Simulation summary

We ran LDA on a 2D sheet of ordered AlSe0.5S0.5 (No. 156) (N = 2 layers) and found that its cleaving energy is 0.13 J/m^2. When a 2D sheet of Hf2ZrSe6 (hafnium zirconium selenide) (No. 12) (N = 2 layers) is calculated with vdW-DF-C09, the ionization potential is 5.61 eV. We ran PBE on a (010)-oriented surface of lautite (CuAsS) (No. 62) (3.8 Å thick film) and found that its work function Φ is 4.99 eV. When a (10-10)-oriented surface of LiAgF2 (lithium silver fluoride) (No. 166) (5.1 Å thick film) is calculated with PBEsol, the electron affinity is 4.48 eV. We ran r2SCAN+rVV10 on the neutral W vacancy (next to 3 S and 3 Te) in W2SSeTe2 (No. 156) (24-atom host supercell, chemical potentials taken from the elemental phases) and found that its defect formation enthalpy ΔHf is 3.26 eV. When Fe2PtPd intermetallic (No. 139) is calculated with PBEsol, the magnetic moment per atom is 1.62 μB/atom. We ran PBEsol on a (110)-oriented surface of TiRuNiAl intermetallic (No. 99) (4.3 Å thick film) and found that its work function Φ is 4.61 eV. We ran LDA+SOC on a 2D sheet of TaWTe4 (tantalum tungsten telluride) and found that its work function Φ is 5.11 eV. We ran r2SCAN on Co (Fm-3m) (remark: doubtful) and found that its electronic density of states near the Fermi level (within about 0.2 eV) is 2.014 states/eV per atom and its mean magnitude of the group velocity on the Fermi surface is 3.243 10⁵ m/s. When a (010)-oriented surface of ordered Hf0.5Ti0.5Si (No. 26) (5.1 Å thick film) is calculated with PBE, the electronic density of states near the Fermi level (within about 0.2 eV) is 1.099 states/eV per atom. We ran PBE on substitutional Ga on the Sn site in Cd2SnSe3 (cadmium tin selenide) (No. 164) (site fraction 1/4) and found that its electronic density of states near the Fermi level (within about 0.4 eV) is 0.159 states/eV per atom. When a (001)-oriented surface of scheelite-type AgO4I (8.8 Å thick film) is calculated with LDA (remark: doubtful), the electronic density of states near the Fermi level (within about 0.2 eV) is 0.252 states/eV per atom. We ran r2SCAN on the (11-20) surface of BaPtSb (P-6m2) (6.9 Å film) (remark: doubtful: it includes the strain energy of another functional's geometry) and found that its surface energy γ is 0.83 J/m^2. When a sheet of InSbTe3 (R3m) (1 layer) is calculated with LDA (remark: doubtful), the ionization potential is 5.01 eV. When CaAg2P2 (calcium silver phosphide) (No. 139) is calculated with PBE, the unit-cell edge length a is 4.189 angstrom, the lattice constant c is 11.05 angstrom, the volumetric mass density is 5.441 g cm⁻³, the average distance from each atom to its closest neighbor is 2.606 angstrom and the minimum interatomic distance is 2.276 angstrom. When substitutional Au on the Pd site in Hf2PdAl3 intermetallic (No. 166) (site fraction 1/4) is calculated with WC, the electronic density of states near the Fermi level (within about 0.4 eV) is 0.770 states/eV per atom.